Simulation summary

[r2SCAN] copper [Fm-3m, cubic], substitutional-interstitial F-H pair (F on the Cu site), supercell: 108 sites, separation: 2.09 Å, shared host neighbors: none, Cu neighbors of H: 3 (remark: not checked against measurements): binding energy (positive for attraction) = 0.114 eV
[r²SCAN+rVV10] lone lead adatom on suspended monolayer graphene with a carbon monovacancy (remark: this method missed its lab check): depth of the deepest binding site below the free-atom energy (positive if bound) = 3.48 eV, transition-state energy for penetration relative to the free atom = 2.42 eV, energy of the Pb atom at its global minimum site, bulk Pb as reference = -0.38 eV, saddle-point energy for Pb permeation through the sheet, relative to bulk Pb = 5.52 eV, energy change from an adatom on the pristine sheet to the most stable site = -3.01 eV, relative energy of the pass-through transition state (zero: adatom on pristine sheet) = 2.89 eV
[RPBE on rescaled r²SCAN geometries] aluminum [Fm-3m, cubic], substitutional-interstitial Si-O pair (Si on the Al site), 108-site supercell, pair separation 4.41 Å, 1 common host neighbor, O coordinated by 4 Al (remark: not checked against measurements; takes r2SCAN's k-mesh correction, which is too large for this functional): binding energy (positive for attraction) = -0.003 eV
[HSE06+rVV10 on r²SCAN+rVV10 geometries] Li adatom on a free-standing 1T-ZrS2 monolayer containing a single top-layer S vacancy (remark: the same calculation in r2SCAN+rVV10 missed its lab check): depth of the deepest binding site below the free-atom energy (positive if bound) = 2.88 eV, transition-state energy for penetration relative to the free atom = -0.85 eV, energy change from an adatom on the pristine sheet to the most stable site = 0.07 eV, relative energy of the pass-through transition state (zero: adatom on pristine sheet) = 2.10 eV
[rev-vdW-DF2 on r²SCAN+rVV10 geometries] single Sc atom on free-standing graphene with a 3-atom vacancy cluster (trivacancy) (remark: the same calculation in r2SCAN+rVV10 missed its lab check): depth of the deepest binding site below the free-atom energy (positive if bound) = 6.97 eV, transition-state energy for penetration relative to the free atom = -6.85 eV, energy change from an adatom on the pristine sheet to the most stable site = -5.42 eV, relative energy of the pass-through transition state (zero: adatom on pristine sheet) = -5.31 eV
[r²SCAN+rVV10] one In atom on suspended single-layer 1H-MoS2 with two vertically aligned S vacancies, one per face (remark: this method missed its lab check): depth of the deepest binding site below the free-atom energy (positive if bound) = 2.56 eV, transition-state energy for penetration relative to the free atom = 1.69 eV, energy of the In atom at its global minimum site, bulk In as reference = 0.08 eV, saddle-point energy for In permeation through the sheet, relative to bulk In = 4.33 eV, energy change from an adatom on the pristine sheet to the most stable site = -1.16 eV, relative energy of the pass-through transition state (zero: adatom on pristine sheet) = 3.09 eV
[HSE06+rVV10 on r²SCAN+rVV10 geometries] one Mg atom on suspended single-layer 1H-WSe2 with two vertically aligned Se vacancies, one per face (remark: the same calculation in r2SCAN+rVV10 missed its lab check): depth of the deepest binding site below the free-atom energy (positive if bound) = 1.16 eV, transition-state energy for penetration relative to the free atom = 1.29 eV, energy change from an adatom on the pristine sheet to the most stable site = -0.86 eV, relative energy of the pass-through transition state (zero: adatom on pristine sheet) = 1.59 eV
[RPBE on r²SCAN+rVV10 geometries] one Sb atom on free-standing monolayer 1T-HfSe2 with one Se vacancy in the upper face (remark: the same calculation in r2SCAN+rVV10 missed its lab check; may not be converged): depth of the deepest binding site below the free-atom energy (positive if bound) = 2.37 eV, transition-state energy for penetration relative to the free atom = 1.14 eV, energy change from an adatom on the pristine sheet to the most stable site = -2.33 eV, relative energy of the pass-through transition state (zero: adatom on pristine sheet) = 1.17 eV
[PBEsol on rescaled r²SCAN geometries] molybdenum [Im-3m, cubic], pair of carbon interstitials, 108-atom host supercell (remark: not checked against measurements; the interaction reaches far, so further shells and periodic images may matter): binding energy E_b in the most energetically favorable arrangement identified (positive values indicate attraction) = 0.374 eV
[HSE06+rVV10 on r²SCAN+rVV10 geometries] single Fe atom on freestanding monolayer 1H-MoS2 with a V_Mo defect (remark: the same calculation in r2SCAN+rVV10 missed its lab check): depth of the deepest binding site below the free-atom energy (positive if bound) = 7.97 eV, energy change from an adatom on the pristine sheet to the most stable site = -6.93 eV
[rev-vdW-DF2 on r²SCAN+rVV10 geometries] one Sn atom on free-standing monolayer 1H-MoS2 with one S vacancy in the upper face (remark: the same calculation in r2SCAN+rVV10 missed its lab check): depth of the deepest binding site below the free-atom energy (positive if bound) = 3.33 eV, transition-state energy for penetration relative to the free atom = 3.81 eV, energy change from an adatom on the pristine sheet to the most stable site = -2.12 eV, relative energy of the pass-through transition state (zero: adatom on pristine sheet) = 5.02 eV
[HSE06+rVV10 on r²SCAN+rVV10 geometries] one gold atom on an unsupported 1T-ZrS2 monolayer with two sulfur vacancies, one on each side, at the closest possible distance (remark: the same calculation in r2SCAN+rVV10 missed its lab check; the empty opening is metastable): depth of the deepest binding site below the free-atom energy (positive if bound) = 4.11 eV, transition-state energy for penetration relative to the free atom = -2.94 eV, energy change from an adatom on the pristine sheet to the most stable site = -2.74 eV, relative energy of the pass-through transition state (zero: adatom on pristine sheet) = -1.57 eV
[r²SCAN+rVV10] one Sr atom on free-standing pristine monolayer 1T-PtSe2 (remark: this method missed its lab check): depth of the deepest binding site below the free-atom energy (positive if bound) = 2.78 eV, energy of the Sr atom at its global minimum site, bulk Sr as reference = -0.80 eV
[r²SCAN+rVV10] single K atom on unsupported graphene with a six-carbon pore, one hexagon in size, whose 6 pore-edge atoms are substituted by N (remark: this method missed its lab check): depth of the deepest binding site below the free-atom energy (positive if bound) = 4.88 eV, energy of the K atom at its global minimum site, bulk K as reference = -3.96 eV, energy change from an adatom on the pristine sheet to the most stable site = -3.42 eV
[r²SCAN+rVV10] lone zinc adatom on suspended monolayer 1H-MoS2 with one Mo and three of its coordinating S atoms missing, cut from the upper surface (remark: this method missed its lab check): depth of the deepest binding site below the free-atom energy (positive if bound) = 1.85 eV, energy of the Zn atom at its global minimum site, bulk Zn as reference = -0.16 eV, energy change from an adatom on the pristine sheet to the most stable site = -1.65 eV
[r²SCAN+rVV10] one silver atom on a free-standing, defect-free graphene sheet (remark: this method missed its lab check): depth of the deepest binding site below the free-atom energy (positive if bound) = 0.28 eV, transition-state energy for penetration relative to the free atom = 10.97 eV, energy of the Ag atom at its global minimum site, bulk Ag as reference = 2.89 eV, saddle-point energy for Ag permeation through the sheet, relative to bulk Ag = 14.13 eV